Calculated properties

Task: estimate the r²SCAN+D3(BJ)+SOC result for the (100) AlAg surface in P4/nmm, #129 (film 7.1 angstroms in thickness) (remark: doubtful).
Answer: DOS near EF (about ±0.2 eV) 0.320 states/eV per atom

Q: What does hybrid DFT (HSE06) give for trigonal BaSi₂ in P3̄m1, #164?
A: The DOS near EF (about ±0.2 eV) is 0.205 states/eV per atom and the avg. Fermi velocity vF is 6.731 10⁵ m/s.

Task: estimate the hybrid DFT (HSE06) result for the (112̄0) SnAlO₃ surface in P3̄1m, #162 (film 5.0 angstroms in thickness).
Answer: theoretical direct band gap 3.940 eV

Q: What does DFT (PBEsol) give for Ga substituting for Zn in ZnIn2SnAs4 in I-42m (1 in 4)?
A: The theoretical electronic gap between occupied and empty levels is 0.000 eV.